Crystal, Method, Result
Al8Ga28N36 doped with magnesium, VASP (HSE06 on PBE+U geometries), trap energy measured from the top of the valence band 0.3839 eV; hole-capture barrier energy 0.000548 eV; log₁₀ of the hole capture coefficient C_p -4.71 cm³/s; T_peak (DLTS) 156 K
10 nm Al4Ga14In18N36 film with Li–O defect complexes, VASP (PBE+U), trap energy measured from the top of the valence band 0.7538 eV; E_b (electron capture) 0.0959 eV; common logarithm of the Shockley–Read–Hall recombination lifetime -8.61 s